Fluorine substituting for oxygen paired with lithium substituting for zinc in monoclinic InGaZnO₄ (IGZO) (space group P2/m) (Ga and Zn ordered in rows, charge +1, spin 1/2, on the O site with 3 In and 1 Zn at a mean 2.12 Å, about Cs symmetry, nucleus: Li with 4 O at 1.90 to 2.13 Å and 1 F at 2.08 Å, part of the defect, 2.13 Å from the atom with the most spin) was studied in PBEsol on HSE06 geometries, where its isotropic HFCC of ⁷Li equals -0.98 MHz, its axial component b of the ⁷Li hyperfine tensor (A∥ = A_iso + 2b) equals 1.18 MHz, its quadrupole coupling constant χ(⁷Li) equals 0.11 MHz and its atomic spin population (Voronoi partitioning) equals -0.002 electrons. Lithium substituting for gallium in hexagonal gallium nitride (charge 0, spin 1, about Cs symmetry, nucleus: Li with 4 N at 1.91 to 2.33 Å, part of the defect, 2.25 Å from the atom with the most spin) was studied in PBEsol on HSE06 geometries, where its isotropic HFCC of ⁷Li equals -4.85 MHz, its axial component b of the ⁷Li hyperfine tensor (A∥ = A_iso + 2b) equals -0.70 MHz, its quadrupole coupling constant χ(⁷Li) equals 0.31 MHz and its atomic spin population (Voronoi partitioning) equals 0.038 electrons. Interstitial Li in α-quartz SiO2 (space group P3221) (charge 0, spin 1/2, about C1 symmetry, nucleus: Li with 4 O at 1.82 to 2.03 Å and 1 Si at 2.58 Å, part of the defect, 2.68 Å from the atom with the most spin) was studied in DFT-HSE06 (remark: this charge is never the stable one; its structure isn't quite that of the measured centre), where its isotropic HFCC of ⁷Li equals 2.72 MHz, its axial component b of the ⁷Li hyperfine tensor (A∥ = A_iso + 2b) equals 0.85 MHz, its quadrupole coupling constant χ(⁷Li) equals -0.12 MHz and its atomic spin population (Voronoi partitioning) equals 0.006 electrons. Within r2SCAN on HSE06 geometries, lithium substituting for hafnium in baddeleyite-type hafnium oxide (charge -2, spin 1/2, about C1 symmetry, nucleus: Li with 5 O at 1.93 to 2.27 Å, part of the defect, 2.18 Å from the atom with the most spin) (remark: this charge is never the stable one) is found to have an isotropic HFCC of ⁷Li of -2.47 MHz, an axial component b of the ⁷Li hyperfine tensor (A∥ = A_iso + 2b) of 1.93 MHz, a quadrupole coupling constant χ(⁷Li) of -0.08 MHz and an atomic spin population (Voronoi partitioning) of -0.004 electrons.